Computed values

With LAK on r2SCAN geometries, we obtain for an O atom (bonded to 1 In, 1 Ga and 1 Zn at 1.83 to 2.18 Å) in amorphous In-Ga-Zn oxide (In:Ga:Zn = 2:2:1) (defect-free, quenched sample 1) (remark: such values missed their lab check; a learned potential made the glass) a C_Q (e²qQ/h) of ¹⁷O of -4.34 MHz.
Calculations on orthorhombic PtYSi (Pnma, no. 62) (r2SCAN structure, axes b < a < c) with r2SCAN + spin-orbit coupling + Boltzmann transport with a constant mean free path (remark: not checked against measurements) yield a transverse orbital magnetoresistance ratio averaged over three axes for field times mean free path of 100 T nm of 2.9 %, a transverse orbital magnetoresistance ratio averaged over three axes for field times mean free path of 1000 T nm of 79 %, a three-axis-averaged longitudinal orbital magnetoresistance at Bλ = 100 T·nm of 1.2 % and a three-axis-averaged longitudinal orbital magnetoresistance at Bλ = 1000 T·nm of 19 %.